Simulation summary

We ran LAK on r2SCAN geometries on an O atom (bonded to 1 In and 2 Ga; 3.68 Å from the defect) at interstitial H (charge +1; as a hydroxyl; nearest metals Ga at 2.6 Å, In at 2.6 Å, Zn at 2.6 Å, Zn at 2.9 Å and Ga at 3.2 Å) in InGaZnO₄ in the amorphous state (remark: such values missed their lab check; a learned potential made the glass; includes a lasting rearrangement of the glass) and found that its C_Q (e²qQ/h) of ¹⁷O is 4.88 MHz.